Simulation summary

r2SCAN+rVV10 gives Al-terminated aluminum diboride (0001) covered by strontium(111) (remark: this method failed its lab check) a work of adhesion (limited to the metal's work of cohesion) of 0.98 J/m2.

r2SCAN gives Ba2N2F (C2/c) (temperature: 300 K) a phonon frequency at 90% of cumulative κ_lat (grain size 100 nm) of 153 cm-1.

r2SCAN predicts that Cu2Ir2Y3Si4 (Immm) has an electric field gradient Vzz at Ir of 5.89 ×10²¹ V/m², an electric field gradient asymmetry η at the iridium nucleus of 0.08, an absolute value of the nuclear quadrupole coupling constant of iridium of 116 MHz and a highest Ir NQR frequency of 58.1 MHz.

r2SCAN gives Mn2LiCs3Br9 (P-3m1) a width of the magnon spectrum of 81 meV, a spin-wave stiffness coefficient of 184 meV Å² and an A_exch of 1.5 pJ/m.

r2SCAN+rVV10 predicts that Hg3Se2Cl2 (I213) has an electric field gradient Vzz at Hg of -50.1 ×10²¹ V/m², an electric field gradient asymmetry η at the mercury nucleus of 0.23, an absolute value of the nuclear quadrupole coupling constant of mercury of 469 MHz and a highest Hg NQR frequency of 236 MHz.

r2SCAN+U gives IrCrO4 (P2/c) an electric field gradient Vzz at Ir of 15.0 ×10²¹ V/m² and an electric field gradient asymmetry η at the iridium nucleus of 0.51.

r2SCAN gives Hg2Fr3F7 (I4/mmm) an electric field gradient Vzz at Hg of -6.85 ×10²¹ V/m², an electric field gradient asymmetry η at the mercury nucleus of 0.00, an absolute value of the nuclear quadrupole coupling constant of mercury of 64.1 MHz and a highest Hg NQR frequency of 32.1 MHz.

r2SCAN gives OsTm2B6 (Pbam) an electric field gradient Vzz at Os of 6.26 ×10²¹ V/m², an electric field gradient asymmetry η at the osmium nucleus of 0.79, an absolute value of the nuclear quadrupole coupling constant of osmium of 130 MHz and a highest Os NQR frequency of 71.5 MHz.